First-principles data

GaAs (F-43m) with Sc on 6.25% of the Ga sites (1.4×10²¹ cm⁻³), periodic array of neutral dopants, at the undoped r2SCAN lattice, no spin-orbit coupling; DFT (r2SCAN) (remark: not checked against measurements); change in VBM energy due to doping, with the host atom cores as reference: -0.147 eV; spectral weight retained by the valence band edge: 92 %; fraction of the valence band edge state on scandium: 7.8 %; E_C(doped) − E_C(undoped) with the host cores aligned: 0.150 eV; Bloch spectral weight of the CB edge: 87 %; Sc character at the bottom of the conduction band: 0.4 %
rutile TiO2 (P42/mnm), Ga on Ti's site next to Ga on Ti's site, charge -1, spin 1/2, about C2 symmetry, nucleus: Ga with 6 O at 1.93 to 2.04 Å, part of the defect, 2.04 Å from the atom with the most spin, mean of 2 alike; r2SCAN on HSE06 geometries (remark: this charge is never the stable one); ⁶⁹Ga quadrupolar coupling constant C_Q: -10.3 MHz; Voronoi spin population of the atom: -0.007 electrons
gas-phase dissociative ionization e⁻ + ZrF4(NCMe) → ZrF3(NCMe) + F⁺ + 2 e⁻, NCMe: acetonitrile; CCSD(T)//ωB97X-D3(BJ) (remark: not checked against measurements); thermodynamic threshold energy at 0 K: 23.79 eV
reaction AlH3(N(CH3)3)* → AlH3* + N(CH3)3* on Mo(110) precovered with 2.3 (Cp) per nm², simulation cell of 1.75 nm² in the surface plane; r2SCAN+rVV10//rev-vdW-DF2 (remark: the same calculation in rev-vdW-DF2 missed its lab check on clean surfaces' barriers; the clean surface was searched harder than the layer; the clean surface's cell may differ in width); change in apparent activation energy relative to the clean surface, both measured from the gas phase: -0.08 eV
Ru-site In in amorphous Ru70Ta30, averaged over sites; PBEsol on r2SCAN geometries (remark: the same calculation in r2SCAN missed its lab check; a learned potential made the glass; only 2 sites gave a value; sites were chosen for an easy hop of the host's atom); ΔQ relative to Ru self-diffusion (ΔE_m − E_b, vacancy mechanism, E_b > 0 for attraction): -1.14 eV
Ca-Si co-doped h-BN-like AlN (16.7% Ca, 16.7% Si of cation sites), constrained to be planar, in-plane cell vectors of the wurtzite phase's (0001) plane scaled by -1% biaxial strain, one special quasi-random Al32Ca8Si8N48 cell; DFT (r2SCAN) (remark: not checked against measurements); unit-cell dimension a: 3.154 Å; c-axis length: 5.140 Å
the reactant complex of the gas-phase oxidative addition Co(CO)3 + CH4 → CoH(CH3)(CO)3, doublet; ωB97X-D3(BJ); r(C–H) of the scissile bond: 1.12 Å; Mayer bond index of the C-H bond that the reaction cleaves: 0.90; Co–C separation for the bond created by the reaction: 2.41 Å; cobalt-carbon bond order from Mayer analysis for the bond that the reaction forms: 0.21; Co–H separation for the bond created by the reaction: 1.95 Å; cobalt-hydrogen bond order from Mayer analysis for the bond that the reaction forms: 0.10
reactant adduct in the vapor-phase protolysis step WBr5 + CH3CH2OH → W(CH3CH2O)Br4 + HBr, spin multiplicity 2; r2SCAN-D4//ωB97X-D3(BJ) (remark: not checked against measurements; strong spin-orbit coupling is left out); enthalpy relative to the separated reactants at 298 K: -74.8 kJ/mol